Simulation summary

TaNbN2 (space group Imm2), -3% biaxial strain in the (100) plane by PW91 => cell volume per atom 10.5 Å^3/atom